Calculations on Si(001) + 1 Cl + 3 Ge + 2 Si (structure 634335) with PBEsol yield an energy from the start of 0.86 eV.